monoclinic indium gallium zinc oxide (P2/m), Al–vacancy complex (Al_Zn–V_Zn), Ga and Zn ordered in rows, charge 0, spin 1/2, about C1 symmetry, nucleus: Zn with 4 O at 1.97 to 2.00 Å, 2.0 Å from the atom with the most spin by PBEsol on HSE06 geometries (remark: this charge is never the stable one) => zinc-67 nuclear quadrupole coupling constant (NQCC) 8.18 MHz, Voronoi spin population of the atom 0.007 electrons